Simulation summary

Ti3Al (P63/mmc), (10-11) surface, 13.5 Å film by r2SCAN+D3(BJ)-ATM => work function 3.98 eV
MgScCu₂(110) (Fm3̄m), 4.5 Å thick film by r2SCAN meta-GGA => work function 3.61 eV
Y3NiZn2Al3 (P-62m), (10-10) surface, 6.0 Å film by HISS => work function 2.90 eV
MgLa₂(001) (Cmcm), 5.7 Å thick film by r2SCAN meta-GGA (remark: doubtful: the cells may differ in a second way, such as a distortion that only some of them made, so their differences needn't come from the stated change) => work function 3.22 eV
Rh₃Al₄(0001) (R3̄m), 20.2 Å thick film by DFT (PBEsol) => work function 4.50 eV
PdAuIn₂(110) (Fm3̄m), 11.7 Å thick film by WC => work function 4.44 eV
Ta₂NbAsP₂(010) (Amm2), 19.9 Å thick film by vdW-DF => work function 4.27 eV
Nb₃MoRu(001) (Cmcm), 9.0 Å thick film by optPBE-vdW => work function 4.54 eV
LaPtAuSi₂, thin (100)-oriented layer, ~11 Å thick, indexed on the ordered crystal's axes, outermost Au replaced by Zn by r2SCAN meta-GGA => work function 4.08 eV
Rb (I4/mmm), (001) surface, 16.0 Å film by DFT (PBEsol) => work function 2.13 eV; vs lab value: Rb (Im-3m): work function 2.1 eV (photoelectric, photocathode table)
V2MoB4 (Immm), (100) surface, 6.0 Å film by r2SCAN+SOC => work function 4.65 eV
WRu3Al2, (110) film, about 8 Å thick ({110} on the underlying cubic axes), with Cu for the outermost Al by HSE06 hybrid DFT => work function 4.82 eV
TiRh₅(100) (Cmmm), 7.6 Å thick film by DFT (PBEsol) => work function 4.82 eV
Si2Te, neutral Si vacancy (next to 4 Si) in a sheet, 24-atom cell by DFT (PBEsol) (remark: doubtful) => work function 4.45 eV
Pd₅Ni₇(100) (C2/m), 11.7 Å thick film by DFT (PBEsol) => work function 5.08 eV
Au2Ag8In (C2/m), (001) surface, 12.5 Å film by r2SCAN meta-GGA => work function 4.20 eV
Zr₂CoNi(100) (P2₁/m), 9.8 Å thick film by DFT-LDA => work function 3.95 eV
La₈Zn, thin (110)-oriented layer, ~8 Å slab cut parallel to the {100} planes of the cubic parent structure by mTASK => work function 2.20 eV
CaAu₂Si₂, thin (100)-oriented layer, thickness ≈ 11 Å, Ni substituted for the outermost Au by HSE06 hybrid DFT => work function 3.97 eV
MgIn₃Sn₂, thin (010)-oriented layer, ~14 Å thick, indexed on the ordered crystal's axes, outermost Sn replaced by Sb by TM => work function 3.95 eV
BaIr₂As₂(101) (I4/mmm), 15.4 Å thick film by optB88-vdW => work function 3.51 eV
Hf₄SbAsP₂(112̄0) (P6̄m2), 3.7 Å thick film by r2SCAN meta-GGA => work function 4.60 eV
Sc₄HfAl₂(101̄1) (R3̄m), 12.3 Å thick film by HSE06 hybrid DFT => work function 3.35 eV
RuPt(110) (P4/mmm), 5.7 Å thick film by r2SCAN meta-GGA => work function 5.16 eV